{"formula": "SiH3(NMe2) adsorbed on bare monoclinic WO3(001)", "case": "0.92 intact molecules per nm²", "xc": "r²SCAN+rVV10", "remark": "at best metastable, as a reacted form is lower in r2SCAN+rVV10", "shortest N_ads–W_surf bond distance [Å]": 2.55, "largest Δd(Si-N) on adsorption [Å]": 0.067, "largest Δd(C-N) on adsorption [Å]": 0.041, "largest Δd(Si-H) on adsorption [Å]": -0.010}
{"formula": "titanium silicide TiSi2", "sg": "Cmcm", "case": "unsupported (010) film with a thickness of 4.96 nm, made, 36 atomic layers thick, terminated on each side by Si 1.99 Å above the next Ti plane before relaxation, current in the [100] direction at 300 K", "xc": "PBEsol on rescaled r²SCAN geometries", "remark": "not checked against measurements", "ballistic conductance per unit width at E − E_F = -0.2 eV [G₀/nm]": 26.7, "ballistic conductance per unit width at E − E_F = -0.1 eV [G₀/nm]": 26.1, "ballistic conductance per unit width at E − E_F = +0.1 eV [G₀/nm]": 22.5, "ballistic conductance per unit width at E − E_F = +0.2 eV [G₀/nm]": 22.2}
{"formula": "hydroxylated hexagonal La2O3(0001), with 10.0 OH per nm²", "case": "etch step *La + *OH + HF(g) → *La-F + H2O(g) (HF turning OH into H2O), 1.20 nm² cell", "xc": "r²SCAN+rVV10", "remark": "the saddle covers only a later part of the step; the surface has many forms, and lower ones may exist; the surface is metastable, as it has a lower form", "calculated energy gap E_g of the thin slab with its surface states at the transition state [eV]": 3.93}
{"formula": "Zn-doped rock-salt CaO (2 Zn replacing Ca in 16 formula units)", "case": "one quasi-random cell, stress-free, space group Fmm2, pseudocubic axes a ≤ b ≤ c", "xc": "DFT-PBEsol", "remark": "not checked against measurements; functionals disagree on whether it's polar; includes local shifts around the defects", "polar displacement parallel to a averaged over calcium sites [Å]": 0.000, "average Ca polar off-centering along b [Å]": 0.009, "average Ca polar off-centering along c [Å]": 0.009}
{"formula": "GaN(0001) with θ(Cl) = 3/4 ML, 1 ML being one per top Ga", "case": "one impact of a neutral 15 eV Ar atom, vertical incidence, aimed 0.1 Å from the highest Ga, line passing 1.78 Å from an Cl at z = +1.8 Å and 1.85 Å from an Cl at z = +1.8 Å (z up from the top), slab 0 K", "xc": "r²SCAN molecular dynamics", "remark": "one trajectory, not a mean", "final KE of the retained atoms (t = 415 fs) [eV]": 3.90, "rise in the system's potential energy when the run ends at 415 fs [eV]": 5.60, "energy dissipated by the damping representing the surrounding solid by the end of the 415 fs run [eV]": 4.28}
{"formula": "solid Ir(C10H16)(C5Me5) (C10H16 has SMILES CC1=C(C)C(C)C(C)=C1C)", "case": "molecular crystal, space group Pbca, 8 formula units per primitive cell, hypothetical packing copied from the Rh analogue", "xc": "PBE0-D4//rev-vdW-DF2", "remark": "the same calculation in rev-vdW-DF2 missed its lab check on differences between like compounds", "static energy of sublimation ΔE_sub, phonons and molecular vibrations excluded [kJ mol⁻¹]": 92.0, "heat of sublimation at 298 K (approximated as static energy − 2RT) [kJ mol⁻¹]": 87.1, "D4 term of the sublimation energy excluding zero-point and thermal effects [kJ mol⁻¹]": 107.1}
{"formula": "the aqueous cleavage of the Si-H bond of Si(SiH3)3-H (a cluster model of silicon) by F⁻", "case": "2 further explicit waters, etchant at 1 mol/L, associative path", "xc": "ωB97M-V/SMD//B3LYP-D4", "remark": "this method missed its lab check", "reactant-complex free energy at 25 °C, referenced to the free reactants [kJ mol⁻¹]": 25.9, "Gibbs energy of activation Δ‡G for TS1 measured from the isolated reactants (formation of the Si-F bond, 25 °C) [kJ mol⁻¹]": 50.0, "relative Gibbs energy of the intermediate adduct (25 °C, separated reactants taken as zero) [kJ mol⁻¹]": 40.1, "free energy of the second transition state (Si–H bond breaking and hydrogen transfer) with respect to the isolated reactants at 25 °C [kJ mol⁻¹]": 99.8, "G(product complex) − G(separated reactants) at 25 °C [kJ mol⁻¹]": -7.8}
{"formula": "gaseous Ru(C2Me2)(CO)3", "case": "name: (2-butyne)tricarbonylruthenium", "xc": "G0W0@ωB97X-D3(BJ)//ωB97X-D3(BJ)", "remark": "not checked against measurements", "ionization energy of occupied level 1, counted from the highest, degenerate levels grouped [eV]": 8.6, "ionization energy of occupied level 2, counted from the highest, degenerate levels grouped [eV]": 8.8, "ionization energy of occupied level 3, counted from the highest, degenerate levels grouped [eV]": 10.3, "ionization energy of occupied level 4, counted from the highest, degenerate levels grouped [eV]": 10.3, "ionization energy of occupied level 5, counted from the highest, degenerate levels grouped [eV]": 10.9, "ionization energy of occupied level 6, counted from the highest, degenerate levels grouped [eV]": 14.5}
{"formula": "Si(100)-(2×1) with the dangling bond of each dimer atom saturated by H", "case": "band of the C-H stretch of CH bonded to two C and Hf (8 modes per cell) at the reacting site after the step Si-H* + Hf(MeCp)2Me(OMe) → Si-Hf(MeCp)2(OMe)* + CH4, simulation cell of 1.2 nm²", "xc": "r²SCAN+rVV10", "remark": "the product may have lower forms", "harmonic wavenumber of the lowest mode in the band [cm-1]": 3190, "max. harmonic freq. in the band [cm-1]": 3233}
{"formula": "the aqueous cleavage of the Si-O bond of SiF3-OAl(OH)3⁻ (a cluster model of a silicate of Al) by acid hydrolysis with H3O⁺", "case": "3 further explicit waters, etchant at 1 mol/L, associative path", "xc": "PBE0-D3(BJ)/SMD//B3LYP-D4", "remark": "this method missed its lab check; the metal has fewer neighbors than in many solids, so may react far more easily than its film; the metal may hold too few waters; forms with a further bridge, which can be much lower, were left out", "Gibbs free energy barrier at 25 °C (largest rise from the reactants or any preceding minimum) [kJ mol⁻¹]": 46.7, "base-10 logarithm of the per-bond Eyring rate in s⁻¹ at 25 °C and an etchant concentration of 1 mol L⁻¹": 4.6}
{"formula": "SiF3I* → SiF2I* + F* on the Si-terminated Mo5Si3(110) surface", "xc": "rev-vdW-DF2", "remark": "the saddle is mainly another motion than the bond's breaking", "Si-F bond length in the transition state (breaking bond) [Å]": 1.63, "rigid-slab imaginary frequency at the first-order saddle point, given as a positive number [cm-1]": 115, "net adsorbate charge at the transition state from Bader analysis [e]": -0.40, "ΔZPE‡ (forward) [eV]": -0.03}
{"formula": "the aqueous cleavage of the Ti-N bond of Ti(OH)3-NH2 (a cluster model of the oxidised surface of a nitride of Ti) by HCl", "case": "3 further explicit waters, etchant at 1 mol/L, its parts already together, a path on which the metal first binds the new group", "xc": "r²SCAN-D4/SMD//B3LYP-D4", "remark": "this method missed its lab check; the change with temperature is unreliable; the metal has fewer neighbors than in many solids, so may react far more easily than its film; the metal may hold too few waters; ωB97M-V's barriers on metals are below measured ones", "log10 of the reaction rate per bond in 1/s from the Eyring equation at 80 °C with the preassociated etchant complex at 1 M": 7.0}